formula; symmetry; case; theory; remark; work function Φ [eV]
Hf6Sb2As; -; film, in (10-10) orientation,, about 13 Å thick (on the ordered crystal's own axes), with Ti for the outermost Hf; r²SCAN; doubtful; 3.8
AgSn5(100) surface; Cmmm; 10.0 Å film; GAM; -; 3.9
ordered ZrIn0.5Al0.5(110) surface; P4/mmm; 8.6 Å film; LDA; -; 4.1
Ag7Cu2(100) surface; C2/m; 13.0 Å film; LDA; -; 4.6
PdCu3; -; film, in (100) orientation,, about 7 Å thick, with Cd for the outermost Cu; PBEsol; -; 4.1
W6Ag; -; film, in (110) orientation,, about 8 Å thick ({521} on the underlying cubic axes); PBEsol; -; 4.2
barium iridate(10-10) surface; P63mc; 4.9 Å film; HSE06; -; 3.1
Y4CoAg(100) surface; C2/c; 8.1 Å film; HISS; doubtful: the cells may differ in a second way, such as a distortion that only some of them made, so their differences needn't come from the stated change; 3.2
tin ditelluride(10-10) surface; P-3m1; 11.1 Å film; optPBE-vdW; -; 4.8
CaPd4In2; -; film, in (100) orientation,, about 8 Å thick (on the ordered crystal's own axes), with Ga for the outermost In; r²SCAN; -; 4.3
Zr2IrP(001) surface; P21/m; 7.1 Å film; PBEsol; -; 2.6
Ca2Fe2Ge2N(010) surface; C2/m; 7.9 Å film; WC; -; 3.4
TaMn2Ge(110) surface; Fm-3m; 10.4 Å film; r²SCAN; -; 4.5
La4YIn5(110) surface; P4/mmm; 10.8 Å film; HSE06; -; 3.0
Zr3O; -; film, in (10-10) orientation,, about 8 Å thick; r²SCAN; -; 3.1
LaRhNiSnSb(100) surface; P4/nmm; 4.4 Å film; PBEsol; -; 3.9
VCo3Ni4; I4/mmm; (100) surface, 3.4 Å film; PBEsol; -; 4.9
BaCuSe2(001) surface; P4/nmm; 9.4 Å film; r2SCAN+SOC; -; 4.8
Sc6NiZn5(010) surface; Cmmm; 6.9 Å film; r²SCAN; -; 4.0
Ti4CuBi2(101) surface; I4/mcm; 10.9 Å film; LDA; -; 4.0
BaRh2Zn; R3m; (11-20) surface, 10.9 Å film; MS-B86bl; -; 3.0
CaLa2Ni2(110) surface; Cmmm; 12.1 Å film; PBEsol; -; 2.7
Sc4TiSb5; -; (001) film, about 14 Å thick ({100} on the underlying cubic axes), with La for the outermost Sc; PBEsol; -; 4.4
Rh5Zn(101) surface; P4/mmm; 10.5 Å film; PBEsol; -; 4.7